Calculated properties

- YScSe2 [P-3m1], Sc_{Y} (q = 0), 36-atom cell: DFT (PBEsol) near-Fermi-level density of states (DOS, window half-width ≈ 0.4 eV) 0.649 states/eV per atom
- TiIrAu [C2/m], Ni substituting for Ir, 1 in 12: SOGGA near-Fermi-level density of states (DOS, window half-width ≈ 0.4 eV) 0.609 states/eV per atom
- Co2Ni3Si10 [I4/mmm], Al_{Si} (site 3 of 3), 2.5% Al: DFT (PBEsol) near-Fermi-level density of states (DOS, window half-width ≈ 0.4 eV) 0.182 states/eV per atom
- TiSn3S8 [C2/m], Cr_{Sn} (site 1 of 2), 1 in 6: rVV10 (remark: doubtful: it relaxed to a cell whose proportions differ from the given one's by over 8%) near-Fermi-level density of states (DOS, window half-width ≈ 0.4 eV) 0.304 states/eV per atom, degree of spin polarisation around E_F 33.02 %, total magnetization of the cell 2.429 Bohr magnetons, maximum site-projected spin moment 2.493 Bohr magnetons
- YbAu2 [I4/mmm], Ta_{Yb}, 1 in 9: r2SCAN meta-GGA (remark: doubtful) near-Fermi-level density of states (DOS, window half-width ≈ 0.4 eV) 4.566 states/eV per atom
- Sr2Pt4NiSi3 [P-4m2]: r2SCAN+rVV10 near-Fermi-level density of states (DOS, window half-width ≈ 0.4 eV) 0.637 states/eV per atom
- cubic Laves phase NbCr2, Ga_{Cr}, 1 in 16: MS1 near-Fermi-level density of states (DOS, window half-width ≈ 0.4 eV) 0.883 states/eV per atom
- Co4Cu3Ag3Al4 [P-1]: MGGAC near-Fermi-level density of states (DOS, window half-width ≈ 0.4 eV) 0.554 states/eV per atom